Calculated properties

PBE+D3(BJ) gives SnMgO$_{2}$ (P2$_{1}$/m, monoclinic) ((001)-plane biaxial strain: -1%) (remark: doubtful) a hole effective mass m$_{h}$* harmonically averaged over directions of 1.284 mₑ.

PBEsol gives CaGe$_{6}$N$_{8}$ (Imm2, orthorhombic) a hole effective mass m$_{h}$* harmonically averaged over directions of 1.478 mₑ.

LDA predicts that α-SeBr (P = 8 GPa) (remark: doubtful: the gap is so narrow that the bands may be inverted) has a hole effective mass m$_{h}$* harmonically averaged over directions of 0.490 mₑ.

LAK predicts that In8P3As5 (Pm) (Pm order with 46% unlike pairs) has a hole effective mass m$_{h}$* harmonically averaged over directions of 0.153 mₑ.

LDA predicts that Pb$_{3}$SnO$_{4}$ (Pm, monoclinic) ((001)-plane biaxial strain: +1%) (remark: doubtful) has a hole effective mass m$_{h}$* harmonically averaged over directions of 0.994 mₑ.

LDA gives B$_{6}$N$_{5}$P (Cm, monoclinic) a hole effective mass m$_{h}$* harmonically averaged over directions of 0.341 mₑ.

PBEsol gives RbKSe3 (Cmc21) a hole effective mass m$_{h}$* harmonically averaged over directions of 1.210 mₑ.

PBEsol gives monoclinic HfO$_{2}$ (P2$_{1}$/c, monoclinic) ((001)-plane biaxial strain: +3%) (remark: doubtful) a hole effective mass m$_{h}$* harmonically averaged over directions of 2.529 mₑ and a strain energy of 25.74 meV/atom.

PBEsol gives Tl2TeCl6 (Fm-3m) (+1% uniaxial strain along [001]) a hole effective mass m$_{h}$* harmonically averaged over directions of 4.696 mₑ.

PBE predicts that a 2D sheet of MnI$_{2}$ has a hole effective mass m$_{h}$* harmonically averaged over directions of 0.549 mₑ and a largest on-site spin moment of 4.471 μB.

PBE+D3(BJ) gives alpha-PbO (P4/nmm, tetragonal) a hole effective mass m$_{h}$* harmonically averaged over directions of 2.833 mₑ.

vdW-DF-C09 predicts that Si2GeO6 (C2) (+1.6% biaxial strain in the (001) plane) has a hole effective mass m$_{h}$* harmonically averaged over directions of 3.131 mₑ.

LDA predicts that Te$_{2}$MoO$_{9}$ (Cmmm, orthorhombic) (remark: doubtful) has a hole effective mass m$_{h}$* harmonically averaged over directions of 1.527 mₑ.

PBE predicts that TiGe$_{3}$O$_{8}$ (Immm, orthorhombic) (fixed TiSi$_{3}$O$_{8}$ cell) has a hole effective mass m$_{h}$* harmonically averaged over directions of 1.394 mₑ.

PBE predicts that Li$_{2}$PdSe$_{2}$ (Immm, orthorhombic) (remark: doubtful) has a hole effective mass m$_{h}$* harmonically averaged over directions of 1.200 mₑ.

PBE predicts that a sheet of ScBiSb2Se2Te4 (+1.5% uniaxial strain along a shortest lattice vector) has a hole effective mass m$_{h}$* harmonically averaged over directions of 0.921 mₑ, a strain energy of 1.231 meV/atom and a σ$_{2D}$ (uniaxial, tensile positive) of 0.862 N/m.

AM05 gives SnWO$_{5}$ (C2, monoclinic) a hole effective mass m$_{h}$* harmonically averaged over directions of 3.020 mₑ.

PBE+D3(BJ) predicts that WMoO4 (P-6m2) (-1% biaxial strain in the (0001) plane) has a hole effective mass m$_{h}$* harmonically averaged over directions of 0.498 mₑ and an average in-plane stress (tensile positive) of -7.006 GPa.

optB88-vdW gives MoWS$_{4}$ (P$\bar{6}$m2, hexagonal) ((0001)-plane biaxial strain: -0.8%) a hole effective mass m$_{h}$* harmonically averaged over directions of 0.766 mₑ.

AM05 predicts that ZrSi$_{3}$O$_{8}$ (Fmm2, orthorhombic) (remark: doubtful) has a hole effective mass m$_{h}$* harmonically averaged over directions of 1.991 mₑ.

PBE predicts that a sheet of Ga2SeS (remark: doubtful) has a hole effective mass m$_{h}$* harmonically averaged over directions of 2.877 mₑ.

PBE gives rhombohedral InGaAl2O6 (indium gallium aluminum oxide) (R3) (+1% biaxial strain in the (0001) plane) (remark: doubtful) a hole effective mass m$_{h}$* harmonically averaged over directions of 3.594 mₑ.

LDA predicts that Cs$_{2}$Ge$_{2}$Cl$_{3}$Br$_{3}$ (Cm, monoclinic) (under biaxial strain of +2.4% in the (001) plane, other dimensions fixed) has a hole effective mass m$_{h}$* harmonically averaged over directions of 0.065 mₑ, a strain energy of 5.744 meV/atom and an average in-plane stress (tensile positive) of 1.291 GPa.

r2SCAN gives SnGe$_{2}$O$_{6}$ (C2, monoclinic) ((001)-plane biaxial strain: -1.2%) (remark: doubtful) a hole effective mass m$_{h}$* harmonically averaged over directions of 5.197 mₑ.

When ZnO (P63mc) is measured, the hole mass is 0.59 m_e (wurtzite). PBE gives ZnO a hole effective mass m$_{h}$* harmonically averaged over directions of 0.443 mₑ.

vdW-DF predicts that Sc$_{3}$GaO$_{6}$ (R3, rhombohedral) (remark: doubtful) has a hole effective mass m$_{h}$* harmonically averaged over directions of 1.605 mₑ.

non-SCC DFTB+LJ (tight binding) gives BN (P6$_{3}$/mmc, hexagonal) ((0001)-plane biaxial strain: -1%) (remark: doubtful) a hole effective mass m$_{h}$* harmonically averaged over directions of 0.928 mₑ.

revPBE gives CuPt-ordered InGaP2 (R3m) (on the lattice of InAlP2) a hole effective mass m$_{h}$* harmonically averaged over directions of 0.189 mₑ.

r2SCAN gives Ba$_{3}$ZrSn$_{2}$O$_{9}$ (Pmmm, orthorhombic) (fixed Pb$_{3}$ZrSn$_{2}$O$_{9}$ cell) a hole effective mass m$_{h}$* harmonically averaged over directions of 1.853 mₑ.

r2SCAN+D3(BJ) predicts that Li2TeO3 (Cmm2) has a hole effective mass m$_{h}$* harmonically averaged over directions of 1.268 mₑ.

TPSS predicts that NaCl-type SrO has a hole effective mass m$_{h}$* harmonically averaged over directions of 0.855 mₑ.

PBE+D3(BJ) gives SnSe$_{2}$ (Ibam, orthorhombic) a hole effective mass m$_{h}$* harmonically averaged over directions of 0.472 mₑ.